r2SCAN run on strontium titanium tin oxide Sr3Ti2SnO9 (P-3m1), uniaxially strained by -2.4% along [11-20] finished: lowest zone-center optical phonon frequency (negative if imaginary) = 41.43 cm⁻¹, ε_∞ (isotropic average) = 4.822, zero-frequency electronic refractive index (directional average) = 2.196
HSE06 run on zirconium nitride Zr2N (P-3m1) finished: lowest zone-center optical phonon frequency (negative if imaginary) = 160.7 cm⁻¹
PBEsol run on ordered Mg0.4Cd0.6S0.2Te0.8 (R3m) finished: lowest zone-center optical phonon frequency (negative if imaginary) = 20.66 cm⁻¹
MACE-MPA-0 (machine-learned potential) run on Ir2InCd (P4/mmm) finished: lowest zone-center optical phonon frequency (negative if imaginary) = 92.85 cm⁻¹
HISS run on Y-Pt-Zn compound YPt2Zn (P4/mmm) finished: lowest zone-center optical phonon frequency (negative if imaginary) = 43.13 cm⁻¹
HSE06 run on Pt-Rh compound Pt3Rh (Pm-3m) finished: lowest zone-center optical phonon frequency (negative if imaginary) = 133.6 cm⁻¹
MACE-MPA-0 (machine-learned potential) run on chalcopyrite cadmium tin phosphide finished: lowest zone-center optical phonon frequency (negative if imaginary) = 52.42 cm⁻¹
HSE06 run on LaMnAsO6 (P312) finished: lowest zone-center optical phonon frequency (negative if imaginary) = 120.2 cm⁻¹